First-principles data

| Compound | Symmetry | Case | Method | Remark | Result |
|---|---|---|---|---|---|
| Ti3Ni2 | P4/mmm | - | HSE06 | - | theoretical bandgap 0.0 eV |
| AuGaS<sub>2</sub>(11-20) surface | R-3m, no. 166 | film thickness 5.4 Å | r²SCAN+D3(BJ) | doubtful: the cell's symmetry or starting geometry may have kept it from a lower structure | ionization potential 6.1 eV |
| PtNi<sub>3</sub>Si<sub>4</sub>(010) surface | P2<sub>1</sub>/m, no. 11 | film thickness 8.5 Å | PBEsol | - | E<sub>vac</sub> − E<sub>F</sub> 4.8 eV |
| Ti2Se3 | R-3 | Sn substituting for Ti (site 3 of 3), 6.25% Sn | r2SCAN | - | a 6.343 Å; lattice constant c 17.92 Å; average distance from the dopant site to its 6 nearest neighbors 2.737 Å; change in average atomic volume 2.286 % |
| Mn<sub>5</sub>ZnGa<sub>2</sub>(100) surface | I4/mmm, no. 139 | film thickness 9.4 Å | r2SCAN | doubtful | surface energy per unit area 1.3 J/m^2 |
| HfTa2N | P4/nmm | (100) surface, 9.8 Å film | SOGGA | doubtful: it includes the strain energy of another functional's geometry | surface energy per unit area 2.8 J/m^2 |
| MgHfAs<sub>2</sub> | - | thin (11-20)-oriented layer, roughly 8 angstroms thick, using the ordered phase's crystallographic axes, outermost arsenic atoms replaced by phosphorus | r2SCAN | - | electron affinity 4.0 eV |
| NaMoCl6 | R-3 | neutral Na vacancy, 32-atom cell, from the pure elements | r2SCAN | - | ΔE<sub>f</sub> 3.5 eV |
| Ba<sub>3</sub>Sc<sub>4</sub>O<sub>9</sub> | R-3m, no. 166 | titanium on the scandium site (site 2 of 2), substitution level 1/12 | PBEsol | - | net spin magnetization integrated over the cell 1 Bohr magnetons; largest atomic spin magnetic moment 0.409 Bohr magnetons |
| La<sub>2</sub>Pd<sub>3</sub>Zn<sub>6</sub>(10-10) surface | P-62m, no. 189 | film thickness 6.6 Å | HSE06 | - | E<sub>vac</sub> − E<sub>F</sub> 3.3 eV |
| Ag<sub>3</sub>Bi<sub>3</sub>ZrS<sub>8</sub> | R-3m, no. 166 | - | PBEsol | - | theoretical maximum bandgap in the neighbourhood of the Fermi energy 0.560 eV; theoretical energy gap between occupied and unoccupied states 0.560 eV |
| TiMnAl<sub>2</sub>(110) surface | P4/mmm, no. 123 | film thickness 5.9 Å | PBEsol+DMFT | - | theoretical bandgap 0.0 eV |
| Cu<sub>4</sub>Al<sub>4</sub>S<sub>4</sub>TeSe<sub>3</sub> | Pm, no. 6 | - | LDA | doubtful: it includes the strain energy of another functional's geometry | ΔE<sub>f</sub> -0.6 eV atom⁻¹ |
| Hf<sub>2</sub>SnS<sub>5</sub>Se | P3m1, no. 156 | bromine on the selenium site, substitution level 1/4 | mBEEF | doubtful | net spin magnetization integrated over the cell 0.232 Bohr magnetons; largest atomic spin magnetic moment 0.043 Bohr magnetons |
| Ti<sub>2</sub>Ni<sub>2</sub>GeSi(010) surface | Pmc2<sub>1</sub>, no. 26 | film thickness 14.0 Å | SevenNet-l3i5 (machine-learned potential) | - | surface energy per unit area 1.7 J/m^2 |
| ZrNiAuAl | - | thin (10-10)-oriented layer, ~11 Å thick, outermost Au replaced by Zn | PBEsol | - | electronic density of states near the Fermi level (within about 0.2 eV) 0.580 states/eV per atom |